WZrS<sub>2</sub>Se<sub>2</sub> (Pm)
functional: r2SCAN+D3(BJ)
enthalpy of formation: -1.05 eV per atom

Ba2CuWSe6 (I4/m)
functional: PET-OMat-S (machine-learned potential)
enthalpy of formation: -0.85 eV per atom

SiGe (Pmma)
functional: DFT (PBE)
enthalpy of formation: 0.02 eV per atom

YNi<sub>3</sub> (Pm-3m)
functional: DFT (PBEsol)
enthalpy of formation: -0.22 eV per atom

kesterite-type Ag2ZnGeS4
functional: PET-MAD-S 1.6 (machine-learned potential)
enthalpy of formation: -0.51 eV per atom
expt.: Ag2ZnGeS4 (phase not stated): formation enthalpy -448.9 kJ/mol (298.15 K, from equilibrium with GeS, Ge and ZnS, extrapolated from about 500 K, EMF of galvanic cells)

P2TaNbO8 (I-4m2)
functional: MACE-MPA-0 (machine-learned potential)
enthalpy of formation: -2.20 eV per atom

InGeSbTe<sub>4</sub> (I-4m2)
functional: DFT-LDA
enthalpy of formation: -0.05 eV per atom

MgCdSnGeO<sub>6</sub> (R3)
functional: r2SCAN meta-GGA
enthalpy of formation: -1.96 eV per atom

HgAgBrI (P3m1)
functional: MACE-MPA-0 (machine-learned potential)
remark: doubtful: it includes the strain energy of another functional's geometry
enthalpy of formation: -0.24 eV per atom

TlPbI2Br (Pmmm)
functional: MACE-MPA-0 (machine-learned potential)
enthalpy of formation: -0.79 eV per atom

Ca2PF (P-3m1)
functional: DFT (PBEsol)
enthalpy of formation: -1.87 eV per atom

Cs<sub>4</sub>V<sub>5</sub>O<sub>12</sub> (P-3m1)
functional: PBE+U
enthalpy of formation: -2.12 eV per atom

Ba<sub>4</sub>Te<sub>3</sub>Se (Pm-3m)
functional: RPBE
remark: doubtful: it includes the strain energy of another functional's geometry
enthalpy of formation: -1.80 eV per atom

MnTiSe<sub>2</sub>Br<sub>2</sub> (Pmm2)
functional: PBE+D2
remark: doubtful: it includes the strain energy of another functional's geometry
enthalpy of formation: -0.98 eV per atom

Zr<sub>2</sub>TiN<sub>3</sub> (P2<sub>1</sub>/m)
functional: r2SCAN meta-GGA
remark: doubtful: it includes the strain energy of another functional's geometry
enthalpy of formation: -1.93 eV per atom

PtPd3GeSi3 (Pm)
functional: MACE-MPA-0 (machine-learned potential)
enthalpy of formation: -0.56 eV per atom

TaWGe<sub>2</sub>Si<sub>2</sub> (Cm)
functional: DFT (PBEsol)
enthalpy of formation: -0.31 eV per atom

CsAlSiO<sub>4</sub> (P6<sub>3</sub>)
functional: DFT (PBE)
enthalpy of formation: -2.78 eV per atom

Sc<sub>2</sub>GaBiO<sub>6</sub> (Cm)
functional: DFT-LDA
enthalpy of formation: -2.71 eV per atom

YZnSn (Ima2)
functional: WC
remark: doubtful: it includes the strain energy of another functional's geometry
enthalpy of formation: -0.54 eV per atom

Nb<sub>2</sub>VRu<sub>3</sub>Si<sub>3</sub> (Amm2)
functional: DFT (PBEsol)
enthalpy of formation: -0.63 eV per atom

Ni<sub>7</sub>Zn<sub>6</sub>Ge<sub>2</sub> (Fd-3m)
functional: DFT (PBE)
enthalpy of formation: -0.23 eV per atom

SnGeSe<sub>4</sub> (P-42<sub>1</sub>m)
functional: MACE-MPA-0+D3(BJ) (machine-learned potential)
enthalpy of formation: -0.09 eV per atom

TaNbVSi<sub>6</sub> (P2)
functional: DFT-LDA
remark: doubtful: it includes the strain energy of another functional's geometry
enthalpy of formation: -0.58 eV per atom